## tungsten (W) in Im-3m, no. 229, [111] compression with full transverse and shear relaxation
r²SCAN results
ε_trans (⊥ load, ⊥ [1-10]) at ε_axial = −0.8%: 0.2 %
ε_trans (⊥ load, ⊥ [1-10]) at ε_axial = −2%: 0.6 %
ε_trans (⊥ load, ⊥ [1-10]) at ε_axial = −4%: 1.2 %
ε_trans (⊥ load, ⊥ [1-10]) at ε_axial = −6%: 1.8 %
ε_trans (⊥ load, ⊥ [1-10]) at ε_axial = −8%: 2.3 %
ε_trans (⊥ load, ⊥ [1-10]) at ε_axial = −10%: 2.9 %

## Ga2O3 in C2/m, β-gallia-type structure, axes b < c < a, β = 104°, in compression along [100], other stresses relaxed
r²SCAN results
ε_trans (⊥ load, ⊥ [010]) at ε_axial = −0.8%: 0.2 %
ε_trans (⊥ load, ⊥ [010]) at ε_axial = −2%: 0.7 %
ε_trans (⊥ load, ⊥ [010]) at ε_axial = −4%: 1.4 %
ε_trans (⊥ load, ⊥ [010]) at ε_axial = −6%: 2.3 %
ε_trans (⊥ load, ⊥ [010]) at ε_axial = −8%: 3.3 %
ε_trans (⊥ load, ⊥ [010]) at ε_axial = −8.8%: 3.8 %

## InP in F-43m, under a constant hydrostatic pressure of 4 GPa, in tension along [100], other stresses relaxed, stress and strain counted from the hydrostatic state
r²SCAN results
remark: past the first instability in r2SCAN
lateral strain ε_lat normal to the plane containing the load axis and [010] at 27.5% longitudinal tensile strain: -7.4 %
lateral strain ε_lat normal to the plane containing the load axis and [010] at 30% longitudinal tensile strain: -8.1 %
lateral strain ε_lat normal to the plane containing the load axis and [010] at 32.5% longitudinal tensile strain: -8.8 %
lateral strain ε_lat normal to the plane containing the load axis and [010] at 35% longitudinal tensile strain: -9.8 %
lateral strain ε_lat normal to the plane containing the load axis and [010] at 37.5% longitudinal tensile strain: -11.2 %

## magnesium oxide (MgO) in Fm-3m, no. 225, tensile loading in the [111] direction, uniaxial stress state
r²SCAN results
remark: past the first instability in r2SCAN
lateral strain ε_lat normal to the plane containing the load axis and [1-10] at 17.5% longitudinal tensile strain: -0.6 %
lateral strain ε_lat normal to the plane containing the load axis and [1-10] at 20% longitudinal tensile strain: -0.4 %
lateral strain ε_lat normal to the plane containing the load axis and [1-10] at 22.5% longitudinal tensile strain: -0.1 %
lateral strain ε_lat normal to the plane containing the load axis and [1-10] at 25% longitudinal tensile strain: 0.1 %
lateral strain ε_lat normal to the plane containing the load axis and [1-10] at 27.5% longitudinal tensile strain: 0.4 %
lateral strain ε_lat normal to the plane containing the load axis and [1-10] at 30% longitudinal tensile strain: 0.8 %

## CoSi2 in Fm-3m, fluorite-type structure, under a constant hydrostatic pressure of 4 GPa, in tension along [111], other stresses relaxed, stress and strain counted from the hydrostatic state
r²SCAN results
transverse strain along [1-10] at 1% tensile strain: -0.3 %
transverse strain along [1-10] at 2.5% tensile strain: -0.7 %
transverse strain along [1-10] at 5% tensile strain: -1.5 %
transverse strain along [1-10] at 7.5% tensile strain: -2.3 %
transverse strain along [1-10] at 8.8% tensile strain: -2.7 %

## titanium nitride (TiN) in Fm-3m, no. 225, tensile loading in the [110] direction, uniaxial stress state
r²SCAN results
remark: past the first instability in r2SCAN
lateral strain ε_lat normal to the plane containing the load axis and [001] at 30% longitudinal tensile strain: -4.6 %
lateral strain ε_lat normal to the plane containing the load axis and [001] at 32.5% longitudinal tensile strain: -4.6 %
lateral strain ε_lat normal to the plane containing the load axis and [001] at 35% longitudinal tensile strain: -4.5 %
lateral strain ε_lat normal to the plane containing the load axis and [001] at 37.5% longitudinal tensile strain: -4.3 %
lateral strain ε_lat normal to the plane containing the load axis and [001] at 40% longitudinal tensile strain: -4.1 %
lateral strain ε_lat normal to the plane containing the load axis and [001] at 42.5% longitudinal tensile strain: -3.9 %

## Ge in Fd-3m, in compression along [110], other stresses relaxed
r²SCAN results
ε_trans (⊥ load, ⊥ [001]) at ε_axial = −12%: 1.2 %
ε_trans (⊥ load, ⊥ [001]) at ε_axial = −14%: 2.2 %
ε_trans (⊥ load, ⊥ [001]) at ε_axial = −15%: 3.0 %
ε_trans (⊥ load, ⊥ [001]) at ε_axial = −15.5%: 3.5 %
ε_trans (⊥ load, ⊥ [001]) at ε_axial = −16%: 5.4 %

## hafnium nitride (HfN) in Fm-3m, no. 225, tensile loading in the [100] direction, uniaxial stress state
r²SCAN results
remark: past the first instability in r2SCAN
transverse strain along [010] at 8.8% tensile strain: -1.2 %
transverse strain along [010] at 10% tensile strain: -1.4 %
transverse strain along [010] at 11% tensile strain: -1.6 %
transverse strain along [010] at 12.5% tensile strain: -1.8 %
transverse strain along [010] at 15% tensile strain: -2.1 %